formula  space group  system  theory  remark  result
monoclinic Y-Co-In compound Y₂Co₂In  C2/c, #15  -  PBEsol  -  near-Fermi-level density of states (DOS, window half-width ≈ 0.4 eV) 0.852 states/eV per atom; spin polarisation in the vicinity of the Fermi level -5.98 %; modulus of rigidity (Hill average) 37.60 GPa; E_VRH 99.79 GPa; maximum zone-centre phonon frequency ω_max of the modelled cell 272.0 cm^-1; max. atomic spin moment ms 0.350 μB
Ba5Ga5Sn  P-6m2  As substituting for Sn, 1 in 4  PBEsol  -  near-Fermi-level density of states (DOS, window half-width ≈ 0.4 eV) 0.385 states/eV per atom
triclinic Au-Cu compound Au₂Cu₁₃  P1̄, #2  Pd_Au, 1 in every 4 substituted  LDA  -  near-Fermi-level density of states (DOS, window half-width ≈ 0.4 eV) 0.290 states/eV per atom
tetragonal lanthanum ruthenium telluride (La₃RuTe₂)  I4/mmm, #139  K_La (6-fold site), 1 in every 15 substituted  PBEsol  -  near-Fermi-level density of states (DOS, window half-width ≈ 0.4 eV) 0.494 states/eV per atom
trigonal Ti-V compound Ti₅V₇  P3̄m1, #164  -  r2SCAN  -  near-Fermi-level density of states (DOS, window half-width ≈ 0.4 eV) 1.921 states/eV per atom
cubic rhodium platinum germanide (RhPtGe)  F4̄3m, #216  Rh_Ge⁰, supercell of 24 atoms  rev-vdW-DF2  -  near-Fermi-level density of states (DOS, window half-width ≈ 0.4 eV) 0.571 states/eV per atom
tetragonal Ti-Rh-Cu compound TiRhCu₂  P4/mmm, #123  Rh_Ti⁰, supercell of 32 atoms  TASK  -  near-Fermi-level density of states (DOS, window half-width ≈ 0.4 eV) 0.766 states/eV per atom
rhombohedral Ca-Mg-Pd compound Ca₂Mg₃Pd  R3̄m, #166  Zn_Mg, dopant: Zn, 16.7%  WC  -  near-Fermi-level density of states (DOS, window half-width ≈ 0.4 eV) 0.621 states/eV per atom
tetragonal Zr-Ag compound Zr₂Ag₃  I4/mmm, #139  Sc_Zr, 1 in every 10 substituted  r2SCAN  -  near-Fermi-level density of states (DOS, window half-width ≈ 0.4 eV) 0.451 states/eV per atom
trigonal La-Ru-In compound LaRuIn  P31m, #157  -  HSE06  -  near-Fermi-level density of states (DOS, window half-width ≈ 0.4 eV) 0.582 states/eV per atom
SrPt3Si2  P63/mmc  -  HSE06  -  near-Fermi-level density of states (DOS, window half-width ≈ 0.4 eV) 0.305 states/eV per atom
MoNiSi  Pnma  -  MVS  -  near-Fermi-level density of states (DOS, window half-width ≈ 0.4 eV) 0.677 states/eV per atom
tetragonal yttrium bismuth oxide (Y₂BiO₂)  I4/mmm, #139  Re_Y, 1 in every 10 substituted  LDA  -  near-Fermi-level density of states (DOS, window half-width ≈ 0.4 eV) 0.279 states/eV per atom; spin polarisation in the vicinity of the Fermi level -9.55 %; net spin magnetization integrated over the cell 0.804 μB; max. atomic spin moment ms 0.606 μB
triclinic Ta-Mo compound Ta₇Mo  P1̄, #2  -  r2SCAN+SOC  -  near-Fermi-level density of states (DOS, window half-width ≈ 0.4 eV) 1.175 states/eV per atom
trigonal TaTi₃C₂As₂  P3m1, #156  B_C (next to 6 Ti), 1 in every 8 substituted  OFR2  -  near-Fermi-level density of states (DOS, window half-width ≈ 0.4 eV) 0.464 states/eV per atom
tetragonal Ni-Zn-Ga compound NiZnGa  P4₂/mmc, #131  -  r2SCAN  -  near-Fermi-level density of states (DOS, window half-width ≈ 0.4 eV) 0.352 states/eV per atom
A15 CoV₃  -  Ru_Co, 1 in every 8 substituted  PBEsol  -  near-Fermi-level density of states (DOS, window half-width ≈ 0.4 eV) 0.993 states/eV per atom
cubic Pd-Ag-Sn compound Pd₂AgSn  Fm3̄m, #225  Ni_Pd, dopant: Ni, 25%  PBEsol  -  near-Fermi-level density of states (DOS, window half-width ≈ 0.4 eV) 0.460 states/eV per atom
trigonal Pt₃Sn₂S₃Se₇  P3m1, #156  In_Sn (next to 6 Se), 1 in every 6 substituted  LDA  -  near-Fermi-level density of states (DOS, window half-width ≈ 0.4 eV) 0.214 states/eV per atom
tetragonal Mg-Co compound Mg₄Co  I4/m, #87  -  PBEsol  -  near-Fermi-level density of states (DOS, window half-width ≈ 0.4 eV) 0.537 states/eV per atom
MnZnFe4O8  F-43m  neutral O vacancy (next to 3 Fe and 1 Zn), 28-atom cell  HSE06  -  near-Fermi-level density of states (DOS, window half-width ≈ 0.4 eV) 0.000 states/eV per atom; net spin magnetization integrated over the cell 18 μB; max. atomic spin moment ms 4.065 μB
orthorhombic lanthanum nickel iridium germanide (La₂Ni₃IrGe₄)  Cmm2, #35  As_Ge (next to 2 Ir and 2 Ni), 1 in every 12 substituted  r2SCAN  -  near-Fermi-level density of states (DOS, window half-width ≈ 0.4 eV) 0.626 states/eV per atom
tetragonal Mo₄W₅Cr₃V₂Ta₂  I4̄2m, #121  -  r2SCAN  -  near-Fermi-level density of states (DOS, window half-width ≈ 0.4 eV) 0.501 states/eV per atom; ΔH_mix relative to TaVW₄Mo₂ (P4̄m2) and TaVCr₄Mo₂ (P4̄m2) 43.00 meV/atom
NbWS3Se  P3m1  Sb substituting for S (site 2 of 6), 1 in 24  r2SCAN  doubtful: the cells may differ in a second way, such as a distortion that only some of them made, so their differences needn't come from the stated change  near-Fermi-level density of states (DOS, window half-width ≈ 0.4 eV) 0.438 states/eV per atom
orthorhombic La₅Si₂Sb  Fmmm, #69  -  LDA  -  near-Fermi-level density of states (DOS, window half-width ≈ 0.4 eV) 1.130 states/eV per atom
Ta2WMoP4  P-6m2  -  OFR2  -  near-Fermi-level density of states (DOS, window half-width ≈ 0.4 eV) 0.427 states/eV per atom
Sc6Ru5Sn  C2/m  -  r2SCAN+SOC  -  near-Fermi-level density of states (DOS, window half-width ≈ 0.4 eV) 0.405 states/eV per atom
cubic Mg-Y-Ni compound MgYNi₄  F4̄3m, #216  Ni_Y⁰, supercell of 24 atoms  mBEEF  -  near-Fermi-level density of states (DOS, window half-width ≈ 0.4 eV) 0.967 states/eV per atom
monoclinic gold tin antimonide (Au₅Sn₂Sb₂)  C2/m, #12  -  r2SCAN  -  near-Fermi-level density of states (DOS, window half-width ≈ 0.4 eV) 0.369 states/eV per atom
Ba2CuGa3Ge4  C222  -  SG4  -  near-Fermi-level density of states (DOS, window half-width ≈ 0.4 eV) 0.322 states/eV per atom
ReMoS3Se  Cm, no. 8  neutral S antisite on the Re site (next to 6 S), 24-site supercell  HISS  -  near-Fermi-level density of states (DOS, window half-width ≈ 0.4 eV) 0.201 states/eV per atom
Mo2CrMn3  R-3m  V substituting for Mo, 1 in 8  r2SCAN+rVV10  doubtful  near-Fermi-level density of states (DOS, window half-width ≈ 0.4 eV) 0.900 states/eV per atom; spin polarisation in the vicinity of the Fermi level -2.09 %; net spin magnetization integrated over the cell 20.7 μB; max. atomic spin moment ms 2.371 μB